First-principles data

We ran r2SCAN+rVV10 on layered hexagonal (held flat) ZnO with Cd on 8.33% of the cation sites (clamped to the wurtzite phase's (0001) plane at -3% biaxial strain, one quasi-random Zn44Cd4O48 cell) and found that its effective number of nearest neighbors of Zn is 3.4, its mean interatomic distance from Zn to its bonded neighbors is 1.897 Å, its effective number of nearest neighbors of Cd is 4.3, its mean interatomic distance from Cd to its bonded neighbors is 2.186 Å, its effective number of nearest neighbors of O is 3.2 and its mean interatomic distance from O to its bonded neighbors is 1.903 Å.